First-principles data

| formula | case | theory | remark | nuclear quadrupole coupling constant C_Q of ¹⁷O [MHz] |
|---|---|---|---|---|
| low-density non-crystalline InGaZnO4 (mass density 5.53 g/cm³) | O atom (bonded to 2 Ga and 1 Zn; 3.34 Å from the defect) at an O vacancy holding two H (charge +2; as one H on metal and a hydroxyl; the missing O was bonded to 1 Ga and 2 Zn; nearest metals Ga at 2.1 Å, Zn at 2.2 Å, Zn at 2.5 Å, Zn at 3.3 Å and Ga at 3.9 Å) | HSE06 on r2SCAN geometries | such values missed their lab check; a learned potential made the glass | 4.74 |